First-principles data

Fr$_{2}$MgFe(CN)$_{6}$ (Fm$\bar{3}$m, cubic); r²SCAN; energy spacing of the two uppermost valence bands: 0.00 eV
C11H9F2N5OS (P-1); r2SCAN+rVV10; energy spacing of the two uppermost valence bands: 0.00 eV
C$_{6}$H$_{17}$Cl$_{2}$N$_{3}$O$_{5}$Pt (P$\bar{1}$, triclinic); r2SCAN+rVV10; energy spacing of the two uppermost valence bands: 0.00 eV
HgZnSeS (R3m, rhombohedral); r2SCAN+rVV10; energy spacing of the two uppermost valence bands: 0.00 eV
C$_{13}$H$_{10}$N$_{4}$S (C2/c, monoclinic); r2SCAN+rVV10; energy spacing of the two uppermost valence bands: 0.03 eV
ZrOF2 (Pnna); r²SCAN; energy spacing of the two uppermost valence bands: 0.00 eV
PdSiS (Pca2$_{1}$, orthorhombic); r²SCAN; energy spacing of the two uppermost valence bands: 0.00 eV
calcium metatantalate (C2/m, monoclinic); r²SCAN; energy spacing of the two uppermost valence bands: 0.10 eV
La$_{2}$YRhO$_{6}$ (P2$_{1}$/c, monoclinic); r²SCAN; energy spacing of the two uppermost valence bands: 0.00 eV
C$_{12}$H$_{14}$N$_{4}$ (P$\bar{1}$, triclinic); r2SCAN+rVV10; energy spacing of the two uppermost valence bands: 0.11 eV
Na$_{3}$NdTb$_{2}$S$_{6}$ (C2/m, monoclinic); r²SCAN; energy spacing of the two uppermost valence bands: 0.00 eV
Rh2O3 (R-3c); r²SCAN; energy spacing of the two uppermost valence bands: 0.34 eV